Computed values

wulfenite (PbMoO4) (space group No. 88)
functional: DFT (r2SCAN)
unit cell dimension a: 5.455 Å
unit cell dimension c: 12.07 Å
mass density: 6.792 g/cm³
mean nearest-neighbour distance: 1.916 Å
mean interatomic distance between lead and its 8 nearest neighbouring atoms: 2.626 Å
observed: a = 5.41, c = 12.08 Å, density = 6.8 g/cm³ (wulfenite, specific gravity)